Computed values

When an N atom (in C6H4N3; bonded to 2 N, and to Hf of the surface) of reacted benzotriazole (split into C6H4N3 (on Hf) and H (on O)) on bare monoclinic-phase HfO$_{2}$ ($\bar{1}$11) substrate (coverage 0.76 per nm²) is calculated with PBEsol ΔSCF on r²SCAN+rVV10 geometries (remark: not checked against measurements; other products may be lower), the core-level N 1s binding-energy shift (relative to N bonded to 2 N in gaseous benzotriazole) is -0.90 eV.
When an N atom (bonded to 2 C and Zr, and to Si of the surface; one of 3 alike) of intact adsorbed Zr(NEtMe)4 on bare β-Si3N4(0001) (coverage 0.67 per nm²) is calculated with HSE06 ΔSCF on r²SCAN+rVV10 geometries (remark: not checked against measurements; the surface is metastable, as it has a lower form; partly dissociated, with a bond stretched by over 18%), the N 1s BE shift (ref. N bonded to 2 C and Zr in TEMAZ gas) is 1.90 eV.
We ran RPBE ΔSCF on r²SCAN+rVV10 geometries on an N atom (in C4H12NSi; bonded to 2 C and Si, and to Ti of the surface) of the adsorbed product of the step SiH2(NEt2)2 → SiH2(NEt2)* + NEt2* on bare TiN(100) surface (coverage 0.86 per nm²) (remark: not checked against measurements; the program warned about the relaxation's electronic state; the product may have lower forms; the hole is probably overscreened in this small cell) and found that its core-level N 1s binding-energy shift (relative to N bonded to 2 C and Si in gaseous SiH2(NEt2)2, after adding the adsorbate-free surface's work function) is -0.91 eV.
We ran r²SCAN ΔSCF on r²SCAN+rVV10 geometries on an N atom (bonded to 2 C and Zr) of intact adsorbed ZrCp(NMe2)3 on uncovered (111) face of aluminum (coverage 0.91 per nm²) (remark: not checked against measurements; partly dissociated, with a bond stretched by over 18%; the hole is probably overscreened in this small cell; a charge-transfer final state, so the main line may lie higher) and found that its core-level N 1s binding-energy shift (relative to N bonded to 2 C and Zr in gaseous ZrCp(NMe2)3, a mean over 3 such atoms, after adding the adsorbate-free surface's work function) is -0.41 eV and its final-state (screening) part of the N 1s shift (relative to N bonded to 2 C and Zr in gaseous ZrCp(NMe2)3, a mean over 3 such atoms, after adding the adsorbate-free surface's work function) is -1.94 eV.